According to r2SCAN meta-GGA, rhombohedral Hg2Mg5S4Se3 (R3m, No. 160) has a mean electron effective mass of 0.19 m_e.
According to r2SCAN+rVV10, trigonal PdCo2PtIn2 (P3m1, No. 156) has a formation energy of -0.11 eV/atom.